First-principles data

* indium gallium zinc oxide (InGaZnO4) (P2/m, No. 10), complex formed by a native O interstitial and Al substituting for Zn, Ga and Zn ordered in rows, charge +1, on the O site with 2 Ga at 1.89 to 1.90 Å and 2 Zn at 1.99 to 2.34 Å, atom: Ga with 4 O at 1.83 to 1.87 Å, 1.9 Å from the defect: r2SCAN ground-state q_Bader(Ga) 1.89 e, shift in the QTAIM atomic charge of Ga from its value in the defect-free crystal -0.04 e
* clean Cu(111) surface, Ga atom (bonded to Cl, and to 3 Cu of the surface) of intact adsorbed GaCl, coverage 1.14 per nm²: r2SCAN on r2SCAN+rVV10 geometries Bader atomic charge q(Ga) in the electronic ground state 0.71 e, Bader charge of Ga with the core hole (hole charge included) 0.58 e, increase in the adsorbate's Bader electron population with the core hole (an overestimate of the charge transfer) 1.09
* bare GaN(10-10) surface, surface Ga atom (bonded to 3 N, and to Br of the adsorbate; 0.1 Å above the adsorbate-free surface's top heavy atom) beside reacted HBr (split into Br (on Ga) and H (on N)), coverage 1.01 per nm²: r2SCAN on r2SCAN+rVV10 geometries (remark: other products may be lower) Bader atomic charge q(Ga) in the electronic ground state 1.57 e, Bader charge of Ga with the core hole (hole charge included) 1.86 e
* one Ga atom adsorbed on freestanding graphene with an SW defect, where it lands: r2SCAN+rVV10 Ga Bader charge 0.57 e, d_min(Ga–C) 2.45 Å
* m-zirconium(IV) oxide, complex formed by a vacant O site and Ga substituting for Zr, charge -1, on the O site with 3 Zr at 2.05 to 2.16 Å, atom: Ga with 3 O at 1.95 to 2.38 Å, part of the defect: r2SCAN ground-state q_Bader(Ga) 0.85 e
* zinc-blende gallium monoarsenide (F-43m, No. 216), complex formed by a H interstitial defect and O substituting for As, charge 0: r2SCAN Ga Bader charge averaged over 2 atoms located 2.2 Å from the center of the defect 0.92 e, QTAIM charge of a single Ga atom 2.3 Å away from the defect centre 0.92 e, QTAIM charge of a single Ga atom 2.6 Å away from the defect centre 0.70 e, As Bader charge averaged over 4 atoms located 3.8 Å from the center of the defect -0.67 e, As Bader charge averaged over 3 atoms located 4.0 Å from the center of the defect -0.67 e, As Bader charge averaged over 3 atoms located 4.1 Å from the center of the defect -0.66 e
* single Ga atom on freestanding 1H-phase NbS2 monolayer with two S vacancies on opposite faces at nearest sites, where it lands: rev-vdW-DF2 Ga Bader charge 0.40 e, Hirshfeld magnetic moment of Ga 0.00 μB, total magnetization 0 μB, d_min(Ga–S) 2.45 Å, d_min(Ga–Nb) 2.73 Å
* Ga atom dissolved interstitially in amorphous Al2O3, charge +1, mean over cells' lowest sites: r2SCAN (remark: a learned potential made the glass) Ga Bader charge 0.74 e, total magnetization 0 μB
* beta-gallium sesquioxide (C2/m, No. 12), complex formed by a native O interstitial and Ge substituting for Ga, charge -1, on the Ga site with 4 O at 1.84 to 1.87 Å: r2SCAN QTAIM charge of a single Ga atom 3.9 Å away from the defect centre 1.91 e, QTAIM charge of a single O atom 4.2 Å away from the defect centre -1.30 e, QTAIM charge of a single O atom 4.7 Å away from the defect centre -1.30 e, QTAIM charge of a single Ga atom 4.7 Å away from the defect centre 2.00 e
* (0001) face of ruthenium with 25% of its hcp hollows filled by oxygen in a 2×2 superstructure, Ga atom (in C4H10Ga; bonded to 2 C, and to 3 Ru of the surface) of reacted GaEt3 (split into C4H10Ga (on Ru) and C2H5 (on Ru)), coverage 0.99 per nm²: r2SCAN on r2SCAN+rVV10 geometries (remark: other products may be lower) Bader atomic charge q(Ga) in the electronic ground state 0.90 e, Bader charge of Ga with the core hole (hole charge included) 0.88 e, increase in the adsorbate's Bader electron population with the core hole (an overestimate of the charge transfer) 0.95
* nickel monosilicide (NiSi) (Pnma, No. 62), Ga substituting for Si: r2SCAN net Bader charge of gallium 0.44 e, local magnetic moment on Ga 0.0 μB, trace of the relaxation volume tensor 2.2 Å³, d_min(Ga-Ni) 2.35 Å, d_min(Ga-Si) 2.68 Å
* zinc-blende gallium monophosphide (F-43m, No. 216), N substituting for P, charge 0: r2SCAN Ga Bader charge averaged over 4 atoms located 2.1 Å from the center of the defect 0.97 e, P Bader charge averaged over 11 atoms located 3.8 Å from the center of the defect -0.81 e, Ga Bader charge averaged over 4 atoms located 4.5 Å from the center of the defect 0.79 e, QTAIM charge of a single P atom 5.4 Å away from the defect centre -0.80 e
* AlN (P63mc), Ga on Al's site at the I2 stacking fault on (0001), charge 0: r2SCAN Bader charge on Ga at the site closest to the fault plane 1.63 e, d_min(Ga–X) at the site nearest the fault plane, X = any neighboring atom 1.945 Å, Bader charge of Ga far from the fault 1.66 e, shortest interatomic distance to Ga at a site far from the fault 1.941 Å, relaxation volume far from the fault 1.9 Å³
* rutile SnO2 (P42/mnm), Ga on Sn's site next to Nb on Sn's site, charge 0, atom: Ga with 6 O at 1.96 to 2.18 Å, part of the defect: r2SCAN ground-state q_Bader(Ga) 2.01 e
* bare MgO(100), Ga atom (bonded to 3 C, and to O of the surface) of intact adsorbed GaMe3, coverage 0.71 per nm²: r2SCAN on r2SCAN+rVV10 geometries Bader atomic charge q(Ga) in the electronic ground state 1.31 e, Bader charge of Ga with the core hole (hole charge included) 1.58 e, increase in the adsorbate's Bader electron population with the core hole (an overestimate of the charge transfer) 0.19
* hafnium zirconate (HfZrO4) (Pc, No. 7), complex formed by a H interstitial defect and Ga substituting for Hf, polar orthorhombic phase, Hf and Zr in alternate (001) planes, charge -2, atom: Ga with 6 O at 1.97 to 2.29 Å, part of the defect: r2SCAN ground-state q_Bader(Ga) 1.97 e
* Ga substituted at the W position in non-crystalline WN, mean over sites: r2SCAN (remark: a learned potential made the glass) Ga Bader charge 1.20 e, Ga Bader volume 10.3 Å³, Ga magnetic moment 0.0 μB, distance between Ga and the closest atom 1.96 Å
* Ga atom dissolved interstitially in amorphous InGaZnO4, charge +3, mean over cells: r2SCAN (remark: a learned potential made the glass) Bader net charge qB of Ga at the initial site of the migration path 1.93 e, total spin moment at the initial state (IS) of the hop 0 μB, Ga nearest-neighbor distance before migration 1.81 Å, network deformation energy of the glass in the initial configuration of the diffusion hop 5.36 eV
* titanium trialuminide (TiAl3) (I4/mmm, No. 139), Ga diffusion by exchange with a vacancy, on Al's site, paired with a vacancy of Al: r2SCAN net Bader charge of the Ga atom in the transition state -1.12 e, μ(Ga) at the transition state 0.0 μB, defect relaxation volume in the saddle-point configuration -1.9 Å³, shortest Ga–Al separation in the transition-state geometry 2.67 Å, shortest Ga–Ti separation in the transition-state geometry 2.83 Å
* (-111)-oriented monoclinic HfO2 after surface hydroxylation (2.3 × 10¹⁴ terminal and 2.3 × 10¹⁴ bridging OH groups/cm²), Ga atom (bonded to 3 C, and to O of the surface) of intact adsorbed GaEt3, coverage 0.76 per nm²: r2SCAN on r2SCAN+rVV10 geometries Bader atomic charge q(Ga) in the electronic ground state 1.32 e, Bader charge of Ga with the core hole (hole charge included) 1.58 e, increase in the adsorbate's Bader electron population with the core hole (an overestimate of the charge transfer) 0.16
* Ga atom dissolved interstitially in amorphous Ta4N5, relaxed from the largest voids, mean over sites: r2SCAN (remark: a learned potential made the glass) Bader partial charge of gallium at rest, not at the saddle point 0.43 e, atomic volume of Ga at its relaxed site from Bader analysis 14.4 Å³, local magnetic moment of Ga in the relaxed position 0.0 μB, nearest-neighbor distance of Ga in the relaxed structure 2.13 Å
* hydroxylated wurtzite ZnO(0001), with 5.6 bridging OH per nm², Ga atom (in C2H6Ga; bonded to 2 C, and to 2 O of the surface) of the adsorbed product of the step O-H* + GaMe3 → O-GaMe2* + CH4, coverage 0.92 per nm²: r2SCAN on r2SCAN+rVV10 geometries (remark: the slab has an unscreened polarization field; the product may have lower forms) Bader atomic charge q(Ga) in the electronic ground state 1.51 e, Bader charge of Ga with the core hole (hole charge included) 1.83 e, increase in the adsorbate's Bader electron population with the core hole (an overestimate of the charge transfer) 0.28
* bixbyite In2O3 (Ia-3), Ga on In's site next to a vacancy of In, charge -3, on the In site with 6 O at 2.18 Å and the In site with 6 O at 2.13 to 2.23 Å, atom: Ga with 6 O at 1.87 to 2.21 Å, part of the defect: r2SCAN ground-state q_Bader(Ga) 1.94 e
* α-quartz SiO2(0001) with 9.7 geminal silanols per nm², Ga atom (bonded to 3 C, and to O of the surface) of intact adsorbed GaMe3, coverage 0.70 per nm²: r2SCAN on r2SCAN+rVV10 geometries Bader atomic charge q(Ga) in the electronic ground state 1.31 e, Bader charge of Ga with the core hole (hole charge included) 1.59 e, increase in the adsorbate's Bader electron population with the core hole (an overestimate of the charge transfer) 0.11